At the GGA-PBEsol level, Cu2Al3 in P-3m1 (+1% (0001) biaxial strain) shows a density of states within about 0.2 eV of the Fermi level of 0.262 states/eV per atom, a Drude plasma energy (mean over directions) of 6.125 eV, a Drude plasma energy (in the basal plane) of 6.342 eV, a Drude plasma energy (along c) of 5.667 eV, a resistivity times mean free path, ρλ (mean over directions) of 12.63 10⁻¹⁶ Ω m² and a resistivity times mean free path, ρλ (in the basal plane) of 12.05 10⁻¹⁶ Ω m².
At the GGA-PBEsol level, NaP3 in R-3m shows a shear modulus (Hill average) of 1.62 GPa, a Young's modulus (Hill average) of 4.67 GPa, an elastic constant C11 of 16.01 GPa, an elastic constant C12 of 13.46 GPa and an elastic constant C13 of 10.28 GPa.